Calculated properties

Al$_2$B$_8$Cl$_3$NaO$_{18}$Sr$_4$ (space group P4$_2$nm); r2SCAN; density: 3.25 g/cm³; energy above competing phases: 21 meV/atom; cohesive energy: 6.22 eV/atom
ZnBe3Se4 (space group P-43m); DD-r²SCANH with spin-orbit coupling; excess of the least direct gap over the band gap by DD-r2SCANH: 0.00 eV
C$_2$MgTa (space group R-3m); r2SCAN; volume: 11.6 Å³/atom
CSi (space group Pnnm), (0 9 1)-oriented surface; r2SCAN; surface energy: 2.77 J/m2 [lab value: CSi (hexagonal, P63mc): mean surface energy 3 J/m²]
CuAlSi2As4 (space group P-42c); r2SCAN; lattice thermal conductivity in its best direction at 300 K by the Boltzmann equation in r2SCAN: 30.68 W/(m K)
Br$_2$STh$_2$ (space group R-3m); r²SCAN+rVV10; volume: 28.4 Å³/atom
Pt2SnO6 (space group P2/m), (101) surface; r2SCAN; ionization potential: 7.01 eV
BiInKPSb$_2$ (space group Pnma), temperature: 300; Boltzmann equation in PET-MAD, on a structure that the potential relaxed and DFT didn't; mean lattice thermal conductivity at 300 K by the Boltzmann equation in a learned potential: 1.41 W/(m K); lattice thermal conductivity in its best direction at 300 K by the Boltzmann equation in a learned potential: 2.93 W/(m K); lattice thermal conductivity in its worst direction at 300 K by the Boltzmann equation in a learned potential: 0.54 W/(m K); ratio of the best direction's lattice thermal conductivity to the worst's at 300 K by the Boltzmann equation in a learned potential: 5.39; mean lattice thermal conductivity with one isotope of each element at 300 K by the Boltzmann equation in a learned potential: 1.42 W/(m K); mean width of the phonons, as a share of their frequency, at 300 K by the Boltzmann equation in a learned potential: 1.73 %
Se$_4$Y$_3$ (space group Pm-3m); r²SCAN+rVV10; bulk modulus: 76 GPa
Ga$_2$Pd (space group Fm-3m); r2SCAN; resistivity at 300 K of a square wire 8 nm wide in r2SCAN: 21.8 μΩ cm
Co$_2$NiTe$_4$ (space group C2/m); r2SCAN; density: 8.10 g/cm³; cohesive energy: 3.42 eV/atom; states at Fermi level: 0.367 per eV per atom
BaAl<sub>4</sub>GeTe<sub>8</sub> (space group #5); r2SCAN; volume: 35.0 Å³/atom
LiNiSbO4 (space group Pmc21); r²SCAN+U; volume: 10.6 Å³/atom
GeSi$_2$ (space group P4$_2$/ncm); r2SCAN; electronic permittivity by r2SCAN: 12.26
MoNbO$_4$ (space group I4$_1$md); HSE06, on the structure from r²SCAN+U; electronic permittivity: 6.92
Cd$_4$Li$_5$Sb$_3$Sn (space group P-42m); r2SCAN; bulk modulus: 41 GPa
MnTaTe (space group F-43m); r²SCAN+rVV10; density: 11.62 g/cm³; energy above competing phases: 369 meV/atom; cohesive energy: 4.78 eV/atom
AsMg$_2$SbZn (space group P3m1), temperature: 300; r2SCAN; lattice thermal conductivity along c at 300 K by the Boltzmann equation in r2SCAN: 1.11 W/(m K)
ScZrNi4B4C2 (space group P4mm), spin-orbit: if heavy; isotropic Eliashberg theory in r²SCAN; superconducting temperature by isotropic Eliashberg theory: 6.3 K
AlGa$_4$Ir$_3$ (space group P-4n2); r²SCAN, with independent particles; film's extinction coefficient k at 365 nm: 2.46; film's refractive index n at 365 nm: 3.67
Se$_{10}$Sn$_4$Y$_9$ (space group Cm); r²SCAN, for the best-conducting or the mean polarisation (remark: above a zero of ε1 at 1.64 eV that is too damped to count); energy of the lowest plasmon for the best-conducting or the mean polarisation: 15.95 eV
cuprite (Cu$_2$O), carriers: electrons; PBEsol, with HSE06's band energies; electron mobility from full matrix elements, along the best axis: 330 cm²/(V s); weighted electron mobility, the mobility times the density-of-states mass to the power 3/2: 260 cm²/(V s); momentum relaxation time of electrons: 160 fs; size of the Seebeck coefficient with 10¹⁸ electrons per cm³, by that model: 430 μV/K; acoustic phonons' share of the electrons' resistance, to the nearest 5%: 15 %; electrons' density-of-states mass on HSE06's bands: 0.85 mₑ
AlGaMgO$_4$ (space group P4$_1$22); HSE06; calculated band gap: 5.60 eV
HgSe$_2$W (space group P-6m2); HSE06+D3; volume: 21.1 Å³/atom
VO2F (space group Cc); r2SCAN (remark: without LO-TO splitting); highest zone-center phonon: 1048 cm-1
AlLa$_3$O (space group Pm-3m); r2SCAN; density: 5.97 g/cm³; energy above competing phases: -32 meV/atom; cohesive energy: 5.10 eV/atom; states at Fermi level: 0.48 per eV per atom
LiS$_2$V (space group C2/m); Boltzmann equation in r²SCAN (remark: without scattering by spins); ratio of the lattice thermal conductivity in r2SCAN at 300 K in the best direction to that in the worst: 4.1; lattice thermal conductivity in r2SCAN at 300 K in the worst direction: 1.88 W/(m K); mean lattice thermal conductivity at 300 K by the Boltzmann equation in r2SCAN: 4.86 W/(m K)
Li4Ca(O2)3 (space group P-6c2); r²SCAN+rVV10; density: 2.39 g/cm³; energy above competing phases: 118 meV/atom; cohesive energy: 3.97 eV/atom
LiLuAl4C4 (space group P-3m1), (0001) surface; r2SCAN; ionization potential: 2.77 eV
zinc-blende MgS, temperature: 300; Boltzmann equation in r²SCAN+rVV10; mean lattice thermal conductivity at 300 K by the Boltzmann equation in r2SCAN: 42.00 W/(m K); lattice thermal conductivity in r2SCAN with dispersion forces at 300 K in the worst direction: 42 W/(m K); ratio of the best direction's lattice thermal conductivity to the worst's at 300 K by the Boltzmann equation in r2SCAN: 1.00; mean width of the phonons, as a share of their frequency, at 300 K by the Boltzmann equation in r2SCAN: 0.66 %; share of the lattice thermal conductivity that is tunnelling between modes at 300 K by the Boltzmann equation in r2SCAN: 0.47 %
CuGa$_4$Sc (space group I4/mmm); r2SCAN; resistivity at 300 K of a square wire 8 nm wide in r2SCAN: 25.4 μΩ cm
La$_5$O$_{12}$W$_2$ (space group C2/m); r²SCAN+U (remark: the magnetic order is undecided); largest atomic moment: 0.19 μB; magnetisation: 0.04 T; lead of parallel spins over the best other order: 0.0 meV per magnetic atom